Calculated properties

Q: What does PBEsol+DMFT give for a neutral He interstitial in Mn2Ti in Fd-3m (24 atoms per supercell)?
A: The largest long-lived d-shell local moment in the paramagnetic state is 0.986 Bohr magnetons and the highest instantaneous on-site magnetic moment of the d electrons is 2.260 Bohr magnetons.

Task: estimate the r2SCAN result for an O-on-N substitution (next to 2 Al, 1 In, 1 Sc and 2 Y) in InAlScYN4 in Cm (1 in every 16 substituted).
Answer: substitution energy E_sub -2.15 eV

Q: What does SG4 give for a slab cut parallel to the (100) plane of Sn2ZnY (≈9-Å-thick layer)?
A: The work function φ is 3.77 eV.

Task: estimate the r2SCAN result for the Au2Ti (101) surface in I4/mmm (15.8 Å slab).
Answer: density of states within about 0.2 eV of the Fermi energy 0.584 states/eV per atom, spin polarization near the Fermi level 18.74 % and maximum local spin moment 0.628 Bohr magnetons

Q: What does HISS give for Mn2AuN in R-3m?
A: The net spin moment is 1.91 μB per atom.

Q: What does rVV10 give for Pt3SnS8 in P2/m?
A: The lowest optical-branch frequency at the BZ center (negative for an imaginary mode) is 57.45 cm-1.

Task: estimate the HSE06 result for Nb substituting for V in Ta5VSn2 in P-4m2 (1 in 4).
Answer: density of states within about 0.4 eV of the Fermi energy 0.794 states/eV per atom

Task: estimate the GW (G0W0 from r²SCAN) result for a neutral Te vacancy (next to 2 Cd and 2 Zn) in ordered Cd0.25Zn0.75Te in Pmm2 (32 atoms per supercell).
Answer: theoretical maximum bandgap in the neighbourhood of the Fermi energy 2.484 eV and theoretical E_LUMO − E_HOMO 2.484 eV